DFT results

r²SCAN ΔSCF on r²SCAN+rVV10 geometries predicts that a surface Rh atom (bonded to 9 Rh, and to 2 C of the adsorbate; 0.2 Å above the adsorbate-free surface's top heavy atom; one of 2 alike) beside reacted RuCp2 (split into C5H5Ru (on Rh) and C5H5 (on Rh)) on bare Rh(111) surface (θ = 1.01 nm⁻²) (remark: its lab check passed, but had no case like this; other products may be lower) has a core-level Rh 3d5/2 binding energy (from the Fermi level, calibrated to one measured line) of 307.22 eV, a core-level Rh 3d5/2 binding-energy shift (relative to the substrate's own line) of 0.00 eV, an initial-state part of the Rh 3d5/2 shift (relative to the substrate's own line) of -0.25 eV and a final-state (screening) part of the Rh 3d5/2 shift (relative to the substrate's own line) of 0.25 eV.